[r2SCAN meta-GGA] rhombohedral NaPb₂IrO₆ (space group R3, #146): Ir-site Vzz = -4.34 ×10²¹ V/m², electric field gradient asymmetry η at the iridium nucleus = 0.00
[r2SCAN meta-GGA] hexagonal GdAuSn (space group P6₃mc, #186): unsigned quadrupole coupling constant (QCC) of Au = 58.6 MHz, highest NQR transition frequency for Au = 29.3 MHz
[r2SCAN with HSE06 band edges] orthorhombic MgSeO₃ (space group Pnma, #62), Fe-for-Mg substitution (Fe_{Mg}), in the growth that favours it most: formation energy (EF = Eg/2) = 0.96 eV
[r2SCAN + SOC] tetragonal CoNi₄Rh₄ (space group I4/mmm, #139): m_orb(Rh) for M ∥ c = 0.057 Bohr magnetons, mL(Rh) with spins along the a direction = 0.053 Bohr magnetons
[r2SCAN+rVV10] orthorhombic KAuNpS₃ (space group Cmcm, #63): unsigned quadrupole coupling constant (QCC) of Au = 264 MHz, highest NQR transition frequency for Au = 134 MHz
[r2SCAN with HSE06 band edges] triclinic Pb₂B₂O₅ (space group P1, #1), Ge-for-B substitution (Ge_{B}), site 1a at 0.2 0.35 0.01, in the growth that favours it most: formation energy (EF = Eg/2) = 0.38 eV
[r2SCAN with HSE06 band edges] 9R perovskite BaSiO₃, Cl-for-O substitution (Cl_{O}), site 18h at 0.14 0.86 0.56, in the growth that favours it most (remark: further charges may be stable): formation energy (EF = Eg/2) = 2.43 eV
[DD-RSH-CAM] monoclinic Cu₂Ga₂TeS₃ (space group C2, #5), Te monovacancy (V_{Te}) (remark: further charges may be stable): ε(+2/0) − Ev = 0.46 eV, Ec − ε(+2/0) = 1.77 eV, ε(0/-1) − Ev = 1.90 eV, Ec − ε(0/-1) = 0.33 eV, ε(-1/-2) − Ev = 2.03 eV, Ec − ε(-1/-2) = 0.20 eV
[r2SCAN + SOC] monoclinic Sc₃Co₄Ga₂ (space group C2/m, #12): MAE/V = 0.26 MJ/m³, magnetic anisotropy ΔE = 0.058 meV per magnetic atom, μ₀H_a = 1.6 T, magnetic hardness parameter = 1.42, upper limit of the energy product = 32 kJ/m³
[r2SCAN with HSE06 band edges] monoclinic Ca₂LaNbO₆ (space group Pc, #7), La monovacancy (V_{La}): ε(+2/+1) − Ev = 0.98 eV
[r2SCAN + SOC] CaMn(PO4)2 (space group P-3): m_orb(Mn) for M ∥ c = -0.015 Bohr magnetons, mL(Mn) with spins along the a direction = -0.016 Bohr magnetons
[r2SCAN with HSE06 band edges] scheelite-type BaWO₄ (space group I4₁/a, #88), Cl-for-O substitution (Cl_{O}): ε(+1/0) − Ev = 4.09 eV, Ec − ε(+1/0) = 2.23 eV, ε(0/-1) − Ev = 5.42 eV, Ec − ε(0/-1) = 0.90 eV
[r2SCAN+rVV10 with HSE06 band edges] Pm3̄m SrTiO₃(110)/I4/mmm Bi₂O₂Se(103) interface: CBM of the film relative to the substrate = 0.80 eV
[rev-vdW-DF2] α-GeTe: elastic constant C33 = 41.0 GPa, elastic constant C44 = 30.6 GPa, elastic constant C66 = 37.0 GPa
[r2SCAN+rVV10] hexagonal Y₂AgAuS₄ (space group P6̄m2, #187), Mössbauer hyperfine parameters of 197Au: electric quadrupole splitting at the gold nucleus = -5.12 mm/s, Au-site Vzz = -48.3 ×10²¹ V/m², electric field gradient asymmetry η at the gold nucleus = 0.00
[r2SCAN with HSE06 band edges] SrBi2Nb2O9 (space group Cmc21), Bi on Nb's site, in the growth that favours it most: formation energy (EF = Eg/2) = 1.06 eV
[r2SCAN + SOC] monoclinic TaSe₃ (space group P2₁/m, #11) (remark: The undoped crystal's own electrons and holes change the coefficient by 10 μV/K or more up to 10²⁰ per cm³ at 300 K, up to 10²¹ at 600 K and up to 10²¹ at 900 K, and the second set's often at heavier doping and lower temperature too. Those values hang on the overlap, and on giving electrons and holes the same relaxation time. r2SCAN can close a real gap. HSE06 gives these bands no gap): intrinsic S at 900 K = 17 uV/K
[r2SCAN meta-GGA] tetragonal Y₄Al (space group I4/m, #87): Y-site Vzz = 0.92 ×10²¹ V/m², electric field gradient asymmetry η at the yttrium nucleus = 0.79, Al-site Vzz = 0.44 ×10²¹ V/m², unsigned quadrupole coupling constant (QCC) of Al = 1.56 MHz, highest NQR transition frequency for Al = 0.467 MHz
[r2SCAN + SOC] monoclinic RbAuCl₄ (space group C2/c, #15) (remark: The holes are so heavy that they may hop rather than move in bands, which the calculation assumes): undoped thermopower S at 900 K with relaxation time inversely proportional to the DOS = -20 uV/K
[HSE06 hybrid DFT] SiAs4Se8 (space group F-43m), Se on Si's site: ε(0/-2) − Ev = 0.72 eV, Ec − ε(0/-2) = 0.31 eV
[r2SCAN+rVV10 shifted to the HSE06 gap] NaPSe4 (space group Ama2): long-wavelength refractive index = 4.17, RI at 589 nm = 2.38
[r2SCAN meta-GGA] tetragonal Sc₅Co₂Sn (space group I4/mcm, #140), Mössbauer hyperfine parameters of 119Sn: electric quadrupole splitting at the tin nucleus = -0.47 mm/s, Sn-site Vzz = 5.67 ×10²¹ V/m², electric field gradient asymmetry η at the tin nucleus = 0.11
[r2SCAN + SOC] rhombohedral K₃Na₃MnCl₈ (space group R3̄m, #166): m_orb(Mn) for M ∥ c = 0.005 Bohr magnetons, mL(Mn) with spins along the a direction = 0.004 Bohr magnetons
[HSE06 hybrid DFT] monoclinic Rb₆I₂Cl₃ (space group C2/m, #12): calculated smallest direct band-gap energy Eg,dir = 0.83 eV, calculated energy gap including spin-orbit interaction = 0.60 eV